First-principles data

| Formula | Symmetry | System | Functional | Result |
|---|---|---|---|---|
| F$_{6}$FeK$_{2}$Ni | Pbam | - | PBE+U | a-axis length 5.805 Å; cell length b 5.808 Å; unit cell dimension c 8.322 Å |
| C$_{2}$TaZr | R$\bar{3}$m | uniaxial [0001] strain of +2%, laterally clamped | DFT (PBEsol) | mean nearest-neighbour distance 2.266 Å; shortest bond length from Ta to its first coordination sphere 2.244 Å; d$_{max}$ from Ta to its first coordination shell 2.244 Å |